Q: What does r²SCAN give for CsZr2(AsO4)3 (R-3c)?
A: The energy separation between the two highest valence bands is 0.00 eV.

Task: estimate the r2SCAN+rVV10 result for C6H4ClCu2N5 (Cc).
Answer: energy separation between the two highest valence bands 0.00 eV

Q: What does r²SCAN give for Rb2Ca2Si3O9 (Pc)?
A: The energy separation between the two highest valence bands is 0.00 eV.

Q: What does r2SCAN+rVV10 give for C12H14MgN4O10 (P-1)?
A: The energy separation between the two highest valence bands is 0.01 eV.